First-principles data

1. Pb2GeSiO6 (P-1): r2SCAN meta-GGA D_calc 7.01 g/cm^3, cohesive energy of the solid 5.04 eV atom⁻¹
2. TcNiCdO4 (Imma): r2SCAN+U D_calc 6.50 g/cm^3, energy above the lowest-energy combination of other phases 12 meV per atom
3. Zr2Pd3CuIn2 (R3m): r2SCAN meta-GGA D_calc 9.44 g/cm^3, cohesive energy of the solid 4.68 eV atom⁻¹, density of states at the Fermi level 0.59 per eV per atom
4. KBaCoF6 (R-3m): r2SCAN+U D_calc 4.64 g/cm^3, energy above the lowest-energy combination of other phases -2 meV per atom